Computed values

crystal  functional  remark  result
iridium(111)/tin dioxide (100) interface  r²SCAN+rVV10 with HSE06 band edges  -  barrier height Φ_Bn 0.448 eV
Pm-3m PdCu3(111) on R-3m B6O(10-11)  r²SCAN+rVV10 with HSE06 band edges  this method failed a lab check: a barrier's change between two metals on one substrate  barrier height Φ_Bn 1.75 eV; barrier height Φ_Bp 1.06 eV
lanthanum(001)/calcium fluoride (110) interface  r²SCAN+rVV10 with HSE06 band edges  -  barrier height Φ_Bn 2.03 eV
cobalt monosilicide/Cd2SeTe(110) contact  r²SCAN with HSE06 band edges  this method failed a lab check: a barrier's change between two contacts on one III–V crystal; this method failed a lab check: a barrier's change between two nitrides or other such compounds on Si or Ge  barrier height Φ_Bn -0.297 eV; barrier height Φ_Bp 1.39 eV